{"formula": "PbSiCSn", "sg": "Pmn21, orthorhombic", "xc": "SCAN", "energy of formation [eV/atom]": 0.26}
{"formula": "PdNiBaAs2", "sg": "P2/m, monoclinic", "case": "2 + 2 superlattice", "xc": "PBEsol", "density of states within about 0.4 eV of the Fermi level [states/eV per atom]": 0.653}